Calculated properties

- Si2Te3 (space group C2/c): rev-vdW-DF2 magnetic moment 0.00 μB/atom
- CrB-type zirconium monosilicide: r2SCAN magnetic moment 0.00 μB/atom